## clean (111) facet of Cu, reaction Ru(PhEt)(Et-chd) → Ru(PhEt)* + Et-chd* (Ru(PhEt)(Et-chd) = (1-ethyl-1,4-cyclohexadiene)(ethylbenzene)ruthenium) at a full inhibitor layer of pyridine (bound by pyridine → C5H4N* + ½ H2; 4.7 per nm²), less one molecule per cell,, 1.48 nm² slab cell, gas phase at 10 Pa
transition-state theory on r2SCAN+rVV10 results
remark: not checked against measurements; a by-product's leaving isn't counted; a higher saddle may lie on the way; a spectator ligand has slipped on or left its metal; from a constrained structure, not a true saddle; the inhibitors move aside, over an unknown barrier; with estimated vibrations
lg(r_net / s⁻¹) per site, competing pathways excluded, T = 150 °C: -27.4
lg(r_net / s⁻¹) per site, competing pathways excluded, T = 250 °C: -22.1
lg(r_net / s⁻¹) per site, competing pathways excluded, T = 350 °C: -18.4

## amorphous HfO2 with 6.7 OH per nm², reaction O-H* + Hf(NO3)4 → O-Hf(NO3)3* + HNO3 at a full inhibitor layer of butanethiol (bound by BuSH + OH* → C4H9S* + H2O; 3.3 per nm²), less one molecule per cell,, 1.19 nm² cell, gas at 10 Pa
transition-state theory on optB88-vdW//r2SCAN+rVV10 results
remark: not checked against measurements; a higher saddle may lie on the way; an unconfirmed saddle; one patch of a glass that a learned potential made; with estimated vibrations
Arrhenius E_a of the reaction from the adsorbed state at 250 °C: 0.44 eV
log10 of the first-order rate constant for reaction of the adsorbed species, in s⁻¹, at 250 °C: 8.9
log10 of the reactive sticking probability at 250 °C: 0.0

## bare TiN(100), tricarbonyl(trimethylenemethane)ruthenium adsorbed on a full inhibitor layer of diethyl disulfide (bound by Et2S2 → 2 C2H5S*; 2.8 per nm²), less one molecule per cell,, 1.78 nm² cell, gas at 10 Pa
transition-state theory on rev-vdW-DF2//r2SCAN+rVV10 results
remark: not checked against measurements; with estimated vibrations
log10(θ) at adsorption-desorption equilibrium for the intact molecule, 250 °C, reactions ignored: -7.6

## clean (110) facet of W, reaction HfCp(OMe)3 → Hf(C5H5)(OMe)2* + OMe* (HfCp(OMe)3 = (cyclopentadienyl)trimethoxohafnium) at a full inhibitor layer of aniline (bound by aniline → C6H6N* + ½ H2; 2.7 per nm²), 1.48 nm² slab cell, gas phase at 10 Pa
transition-state theory on rev-vdW-DF2//r2SCAN+rVV10 results
remark: not checked against measurements; from a constrained structure, not a true saddle; with estimated vibrations
log10 of the first-order rate constant for reaction of the adsorbed species, in s⁻¹, at 250 °C: -21.1

## bare Ru(0001), reaction Ru(tmm)(CO)3 → C7H5O3Ru* + H* (by C-H scission; Ru(tmm)(CO)3 = tricarbonyl(trimethylenemethane)ruthenium) at a full inhibitor layer of phenol (bound by phenol → C6H5O* + ½ H2; 2.5 per nm²), 1.57 nm² cell
r2SCAN+rVV10 results
Bader partial charge on the reacting Ru atom in the transition-state structure: 0.13 e
Bader partial charge on the reacting C atom in the transition-state structure: -0.35 e
Bader partial charge on the reacting H atom in the transition-state structure: -0.02 e

## amorphous SiO2 with 4.1 OH per nm², reaction O-[C3H9Si]* + Ir(MeCp)(chd) → O-Ir(chd)* + [C3H9Si]MeCp (Ir(MeCp)(chd) = (1,3-cyclohexadiene)(methylcyclopentadienyl)iridium) at a full inhibitor layer of (dimethylamino)trimethylsilane (bound by SiMe3(NMe2) + H* → SiC3H9* + C2H7N; 2.8 per nm²), less one molecule per cell,, 1.45 nm² cell, gas at 10 Pa
transition-state theory on optB88-vdW//r2SCAN+rVV10 results
remark: not checked against measurements; from a constrained structure, not a true saddle; one patch of a glass that a learned potential made; the final products' energy is unknown; the slab has a lower form; with estimated vibrations
lg(r_net / s⁻¹) per site, competing pathways excluded, T = 150 °C: -31.5
lg(r_net / s⁻¹) per site, competing pathways excluded, T = 250 °C: -25.9
lg(r_net / s⁻¹) per site, competing pathways excluded, T = 350 °C: -22.0

## clean (110) facet of Mo, reaction C5H13O2Si* + H2 → C5H14O2Si + H* at a full inhibitor layer of trimethoxy(propyl)silane (bound by Si(nPr)(OMe)3 → SiC5H13O2* + CH2O* + ½ H2; 2.0 per nm²), 1.54 nm² of surface per supercell
r2SCAN+rVV10 results
remark: this method missed its lab check on layers' densities and losses
ΔE_rxn (separated reactants → adsorbed products): -0.69 eV
reaction energy from the separated reactants to the separated products: 1.07 eV
desorption energy of the gaseous by-product: 1.76 eV

## Si(100)-(2×1) with one Si–NH₂ and one Si–H per dimer and all Si–NH₂ sites along the same edge of the row, reaction Si-H* + Ru(EtCp)2 → Si-Ru(EtCp)* + EtCpH (Ru(EtCp)2 = bis(ethylcyclopentadienyl)ruthenium) at a full inhibitor layer of butanethiol (bound by BuSH + NH2* → C4H9S* + NH3; 3.4 per nm²), less one molecule per cell,, 1.18 nm² slab cell, gas phase at 10 Pa
transition-state theory on rev-vdW-DF2//r2SCAN+rVV10 results
remark: not checked against measurements; a spectator ligand has slipped on or left its metal; an unconfirmed saddle; crowded by its periodic images; with estimated vibrations
Arrhenius E_a of the reaction from the adsorbed state at 250 °C: 2.37 eV
log10 of the first-order rate constant for reaction of the adsorbed species, in s⁻¹, at 250 °C: -11.8

## amorphous MoO3 with 4.1 OH per nm² (a model of molybdenum's native oxide), carrying the product of MoOCl4 → MoOCl3* + Cl*, H2 adsorbed, 1.46 nm² slab cell, gas phase at 10 Pa
transition-state theory on HSE06-D3(BJ)//r2SCAN+rVV10 results
remark: not checked against measurements; one patch of a glass that a learned potential made; the precursor's own reaction is doubtful
log10(θ) at adsorption-desorption equilibrium for the intact molecule, 250 °C, reactions ignored: -6.6

## adsorbate-free amorphous Al₂O₃, reaction Ru(tmm)(CO)3 → Ru(tmm)(CO)2* + CO (Ru(tmm)(CO)3 = tricarbonyl(trimethylenemethane)ruthenium) at a full inhibitor layer of aniline (bound by aniline → C6H6N* + H*; 2.7 per nm²), 1.11 nm² slab cell, gas phase at 10 Pa
transition-state theory on ωB97M-V//r2SCAN+rVV10 results
remark: not checked against measurements; an unconfirmed saddle; one patch of a glass that a learned potential made; with estimated vibrations
log10 of the first-order rate constant for reaction of the adsorbed species, in s⁻¹, at 250 °C: -9.6

## bare Co(0001), reaction RuCp2 → Ru(C5H5)* + C5H5* (RuCp2 = bis(cyclopentadienyl)ruthenium), 0.84 nm² cell
RPBE//r2SCAN+rVV10 results
remark: not checked against measurements
ΔE_rxn (separated reactants → adsorbed products): 0.34 eV

## β-Si3N4(0001) with 6.0 OH and 6.0 NH per nm², carrying the product of O-H* + Mo(PhEt)2 → O-Mo(PhEt)(PhEt·H)*, reaction Mo(PhEt)(PhEt·H)* + H2 → MoH(PhEt)(PhEt·H)* + H* (with that H on an atom that held the fragment), 1.50 nm² cell
r2SCAN+rVV10 results
remark: a product has no bond to the surface, and might desorb; other bonds change too; the reference surface relaxed to a lower form; the slab has a lower form; the surface rearranged as it relaxed
product-state length of the newly formed H–O bond: 0.99 Å
product-state length of the newly formed Mo–H bond: 1.73 Å